PdRhScMg(110) surface (space group F-43m) (t_film = 11.2 Å) was studied in PET-MAD-S 1.6 (machine-learned potential), where its surface energy equals 1.5 J/m².

Within DFT (LDA), a neutral Co-on-Ru antisite (site 2 of 3) in Ca2Ru3CoGe4 (space group P-4m2) (30-atom cell) is found to have a density of states within about 0.4 eV of the Fermi level of 0.570 states/eV per atom.